DFT results

Crystal	System	Theory	Remark	Activation energy relative to the separately adsorbed reactants [eV]
the reaction Co(tmeda)Cl2* + Al(C2H5)2* → Co(tmeda)Cl* + Al(C2H5)2Cl* on Al/Co-terminated CoAl(110)	tmeda: tetramethylethylenediamine	rev-vdW-DF2	this method missed its lab check; only an estimate, as no saddle converged	0.41
the reaction Ir(acac)3* + O* → Ir(acac)2* + CH3C(O)2CHC(CH3)O* on Ir(111) precovered with 5.0 O per nm²	1.61 nm² cell, acac: acetylacetonate	RPBE//rev-vdW-DF2	the barrier may be too low, as DFT didn't follow the whole path; the path may rise further; only an estimate, as no saddle converged	2.70
reaction Ru(EtCp)* + O* → Ru(cyclo[C(CH2CH2)CHCHCHCH])* + OH* on Ru(10-11)	-	optB88-vdW//rev-vdW-DF2	the same calculation in rev-vdW-DF2 missed its lab check	1.62
reaction cod* + O* → cyclo[CH2CH2CHCHCH2CHCHCH]* + OH* on Cu(111)	cod: 1,5-cyclooctadiene	optB88-vdW//rev-vdW-DF2	the same calculation in rev-vdW-DF2 missed its lab check	0.64
RhF₂* + H* → RhF* + HF* step on the (111) surface of Rh	-	optB88-vdW//rev-vdW-DF2	the same calculation in rev-vdW-DF2 missed its lab check; the saddle is only one stage's, and another may be higher; DFT didn't follow the whole path	0.92
reaction TiI4* + SiCl3* → TiI3* + SiCl3I* on Si-terminated C49-TiSi2(021) (axes a < c < b)	-	RPBE//rev-vdW-DF2	the surface itself rearranges; close to its periodic image, so may depend on the cell's size; further bonds break past the saddle	1.02
the reaction Al(CH3CH(CH2)CH3)2* + RhF6* → Al(CH3CH(CH2)CH3)2F* + RhF5* on Al/Rh-terminated RhAl(110)	-	optB88-vdW//rev-vdW-DF2	the same calculation in rev-vdW-DF2 missed its lab check; a lower minimum lies just before the saddle; further bonds break past the saddle; the top lies below the separated reactants or products	-1.29
Al(N(CH₃)₂)2* + ScBr₃* → Al(N(CH₃)₂)2Br* + ScBr₂* on the Al/Sc-terminated Al₃Sc(111) surface	-	r²SCAN+rVV10//rev-vdW-DF2	the same calculation in rev-vdW-DF2 missed its lab check; the top lies below the separated reactants or products	0.45
CH₂CH* + O* → CH₂C* + OH* step on the (0001) surface of Co	-	rev-vdW-DF2	this method missed its lab check	1.01
MoOCl₄* + SiH₃* -> MoOCl₃* + SiH₃Cl* on Si-terminated Mo₅Si₃ (110)	-	optB88-vdW//rev-vdW-DF2	the same calculation in rev-vdW-DF2 missed its lab check; further bonds break past the saddle	1.55
the reaction (EtCp)* + O* → cyclo[C(CH2CH2)CHCHCHCH]* + OH* on Mo(110)	-	optB88-vdW//rev-vdW-DF2	the same calculation in rev-vdW-DF2 missed its lab check	1.46
reaction 2 NH2* → NH3* + NH* on N/Ti-terminated TiN(100)	-	r²SCAN+rVV10//rev-vdW-DF2	the same calculation in rev-vdW-DF2 missed its lab check; the top lies below the separated reactants or products	0.40
CH₂CH* + O* → CH₂C* + OH* step on the (111) surface of Ni	-	RPBE//rev-vdW-DF2	-	1.09
H* + Ti(CH₃)I₃* → CH₄* + TiI₃* on Al-terminated Al₃Ti(110)	-	rev-vdW-DF2	this method missed its lab check; a lower path, on which other bonds change too, may exist	1.14
reaction MoH2Cp2* + H* → MoH2(Cp)* + CpH* on Si-terminated hexagonal MoSi2(10-11)	-	optB88-vdW//rev-vdW-DF2	the same calculation in rev-vdW-DF2 missed its lab check; DFT didn't follow the whole path	1.39
reaction Ta(Cp)* + H* → Ta* + CpH* on Al-terminated Al3Ta(110)	-	RPBE//rev-vdW-DF2	only an estimate, as no saddle converged	2.47
the reaction Ti(CH3)2* + H* → Ti(CH3)* + CH4* on Si-terminated TiSi(210) (axes b < c < a)	-	RPBE//rev-vdW-DF2	the saddle is only one stage's, and another may be higher; a lower minimum lies just before the saddle; DFT didn't follow the whole path	0.69
reaction Co(iPr-amd)2* + H* → Co(iPr-amd)* + HiPr-amd* on Si-terminated CoSi2(111)	HiPr-amd: N,N'-diisopropylacetamidine, iPr-amd: N,N'-diisopropylacetamidinate	r²SCAN+rVV10//rev-vdW-DF2	the same calculation in rev-vdW-DF2 missed its lab check; the path may rise further; the barrier may be far too high, as the path may not begin at the reactant's lowest pose; only an estimate, as no saddle converged	1.67
conversion of surface-bound Al(CH₃)₃ and WCl₅ into surface-bound Al(CH₃)₃Cl and WCl₄ on W(110)	-	rev-vdW-DF2	this method missed its lab check; only an estimate, as no saddle converged	0.18
the reaction Ni(CH2CHCH2)* + H* → Ni* + CH3CHCH2* on Al/Ni-terminated NiAl(110)	-	RPBE//rev-vdW-DF2	the saddle is only one stage's, and another may be higher; DFT didn't follow the whole path	1.28
the reaction MoO2(NH2)Cl2* + H* → MoO2(NH2)Cl* + HCl* on Mo/N-terminated β-Mo2N(001)	-	RPBE//rev-vdW-DF2	close to its periodic image, so may depend on the cell's size; only an estimate, as no saddle converged	1.80
reaction between adsorbed Si₃H₈ and one fluorine adatom yielding surface-bound SiH₃SiH₂SiH₂ and HF on the Si-terminated (011) face of PtSi (axes chosen so that b < a < c)	-	r²SCAN+rVV10//rev-vdW-DF2	the same calculation in rev-vdW-DF2 missed its lab check; only an estimate, as no saddle converged	1.81